With Boltzmann equation in PET-MAD (on a structure that the potential relaxed and DFT didn't), we obtain for Bi₂Te₂S (R3m) (temperature: 300) a mean LTC at room temperature (phonon Boltzmann equation, machine-learned force field) of 1.20 W/mK, a highest principal lattice thermal conductivity at room temperature from the Peierls–Boltzmann equation with a machine-learned force field of 1.60 W/mK, a smallest principal value of the MLIP-based BTE lattice thermal conductivity tensor at room temperature of 0.50 W/mK, a ratio of κL along the most conductive direction to that along the least conductive at room temperature (Boltzmann transport, ML interatomic potential) of 3.56, an isotropic average of κl at room temperature in the absence of isotopic disorder (MLFF-based Boltzmann transport calculation) of 1.20 W/mK and a MLIP-BTE average phonon linewidth normalized by frequency at room temperature of 4.2 %.